crystal; space group; case; theory; remark; result
Pb₄HgS₂Se₃; R3m, No. 160; -; PBEsol; -; me* 0.14 m_e
SrO4Br2; Ccce; on the lattice of SrO4Cl2; vdW-DF-cx; "doubtful: it relaxed to a cell whose proportions differ from the given one's by over 8%; without LO-TO splitting"; maximum zone-center phonon frequency (no LO-TO splitting) 690 1/cm
intermetallic Pd₅In; P-62m, No. 189; same cell size and shape as Ag₅In; r2SCAN+rVV10; -; DOS within ~0.2 eV of EF 0.837 states/eV per atom
HfTiCN; Pmn21; -; PBEsol; -; formation enthalpy -1.04 eV per atom